DFT results

[DFT (r2SCAN)] TaV2Rh (Ama2): L* (CIELAB colour) = 87, CIELAB a* = -2, b* coordinate in CIELAB colour space = 6, CIELAB chroma = 7
[DFT (r2SCAN)] La4Cu4O4Se3S (P4mm, #99): m* of holes parallel to the (001) plane = 0.69 m₀, m_h* (∥ c) = 3.6 m₀
[r2SCAN+rVV10] NaHgAs (Fddd, #70): Bader partial charge averaged over Na sites = 0.82 e, Bader partial charge averaged over Hg sites = 0.00 e, Bader partial charge averaged over As sites = -0.83 e
[r2SCAN+rVV10] C23H15BrO (P2_1, #4): volume = 10 Å^3/atom
[DFT (r2SCAN)] TiNbPdZn (P4mm): Bader partial charge averaged over Ti sites = 1.05 e, Bader partial charge averaged over Nb sites = -0.12 e, Bader partial charge averaged over Pd sites = -0.87 e, Bader partial charge averaged over Zn sites = -0.07 e
[r2SCAN+rVV10] Na6CaBr8 (Fm-3m): Bader partial charge averaged over Na sites = 0.87 e, Bader partial charge averaged over Ca sites = 1.55 e, Bader partial charge averaged over Br sites = -0.85 e
[DFT (r2SCAN)] Ca2Ag3ZnAl4 (P-4m2, #115): unscreened Drude ħω_p = 6.19 eV, lowest of the three principal unscreened plasma energies = 5.77 eV, lowest bulk plasmon energy = 11.46 eV, localised surface plasmon Q factor (−ε_1/ε_2) for 633 nm light = 0.76, solar energy absorption of an opaque layer = 28 %, T_lum (film thickness 10 nm) = 33 %
[DFT (r2SCAN)] LaNi2Ga (R-3m, #166): free-carrier plasma frequency = 4.80 eV, root-mean-square Fermi velocity = 4.82 ×10⁵ m/s, figure of merit ρ_0λ = 11.2 ×10⁻¹⁶ Ω m², lowest plasma frequency ω_p = 3.73 eV, highest plasma frequency ω_p in any direction = 5.25 eV, ρλ product along the best axis = 9.75 ×10⁻¹⁶ Ω m²
[r2SCAN+rVV10] SrHgNpI6 (P312, #149): magnetization M = 0.0 μB per atom
[DFT (r2SCAN)] Na3DyTm2S6 (C2/m, #12): formation energy from the elements = -2.2 eV/atom
[DFT (r2SCAN)] AgCu3O2 (R-3m, #166): nearest-neighbour Cu–O distance = 1.82 Å, nearest-neighbour Ag–O distance = 2.24 Å
[r2SCAN+rVV10] EuBiSb (Cmcm): volume = 30 Å^3/atom